{"compound": "ordered W0.75Mo0.25", "space_group": "P4_2/mmc, No. 131", "method": "optB86b-vdW", "calculated electronic band gap [eV]": 0.00}